Task: estimate the vdW-DF2 result for TiZn2Ga in P4/mmm.
Answer: bulk modulus 78 GPa

Q: What does DFT-HSE06 give for Ag5Sn in P-62m (biaxial ε_∥ = +1%, (0001) plane)?
A: The density of states within about 0.2 eV of the Fermi level is 0.283 states/eV per atom and the mean in-plane stress, positive in tension is 1.435 GPa.

Task: estimate the DFT-HSE06 result for RbAgSe in P6_3/mmc.
Answer: volume 30.4 Å³ per atom

Q: What does DFT-PBEsol give for MgHfRuRh in F-43m?
A: The formation energy is -0.57 eV per atom.

Task: estimate the HISS result for BaScAu2Ga2 in P-3m1.
Answer: density of states within about 0.2 eV of the Fermi level 0.376 states/eV per atom, shear modulus (Hill average) 33.93 GPa, Young's modulus (Hill average) 87.79 GPa, elastic constant C11 157.3 GPa, elastic constant C12 71.00 GPa and elastic constant C13 23.75 GPa

Task: estimate the DFT-HSE06 result for MgZn2WAs4 in I-42m.
Answer: formation energy -0.04 eV per atom

Q: What does DFT-HSE06 give for AuCuGa2O4 in P-6m2 (at 4 GPa)?
A: The calculated smallest direct gap is 2.845 eV.

Task: estimate the DFT-r2SCAN result for Hg6STe5 in C222 (same cell size and shape as Cd6STe5).
Answer: mean distance to the nearest neighbour 2.727 Å and mean distance from the Hg site to its 4 nearest neighbours 2.793 Å

Q: What does DFT-PBEsol give for L12 Ni3Fe in Pm-3m (remark: without LO-TO splitting)?
A: The highest zone-center phonon is 288 cm⁻¹.

Task: estimate the DFT-HSE06 result for Ta3In in P4/mmm.
Answer: lowest optical phonon at the zone centre (negative if imaginary) 113.4 cm⁻¹

Task: estimate the DFT-PBEsol result for stannite-type copper zinc tin sulfide (uniaxially strained by +3% along [100]).
Answer: energy relative to the unstrained cell 2.776 meV/atom and uniaxial stress, positive in tension 1.596 GPa

Task: estimate the HSEsol result for Sc3In2Al in P4/mmm.
Answer: calculated band gap 0.00 eV

Task: estimate the SevenNet-0 (machine-learned potential) result for IrPS in P2_13 (uniaxially strained by +1.2% along [001]).
Answer: energy relative to the unstrained cell 1.023 meV/atom and uniaxial stress, positive in tension 1.771 GPa

Q: What does r2SCAN-L give for PtSi2 in Fm-3m?
A: The density of states within about 0.4 eV of the Fermi level is 0.308 states/eV per atom.

Task: estimate the DFT-HSE06 result for La2PdSi3 in Pmm2 (biaxial ε_∥ = +2%, (001) plane).
Answer: volume 22.4 Å³ per atom

Q: What does MACE-MPA-0 (machine-learned potential) give for TiNbP2 in P-3m1?
A: The volume is 15.5 Å³ per atom.